formula; space group; case; theory; remark; phonon MFP at 10% thermal conductivity accumulation [nm]; phonon MFP at 50% thermal conductivity accumulation [nm]; phonon MFP at 90% thermal conductivity accumulation [nm]
β-Si3N4; P63/m; RTA, 300 K; HSE06 (partly with r²SCAN force constants) + Boltzmann transport (3- and 4-phonon and isotope scattering); this method makes the pure crystal's conductivity far too high; 42; 260; 1800